Calculated properties

Task: estimate the LAK on r2SCAN geometries result for an In atom (neighbours O at 2.09, 2.10, 2.11, 2.11 and 2.18 Å; nearest metal In at 3.05 Å; 2.42 Å from the defect) at an O vacancy (charge +2; the missing O was bonded to 2 In, 1 Ga and 1 Zn; nearest metals Ga at 2.2 Å, Zn at 2.4 Å, In at 2.4 Å, In at 3.0 Å and Zn at 3.4 Å) in InGaZnO4 in the amorphous phase (remark: such values missed their lab check, which had only other elements; a learned potential made the glass).
Answer: ¹¹⁵In quadrupolar coupling constant C_Q 139 MHz and electric field gradient asymmetry parameter 0.60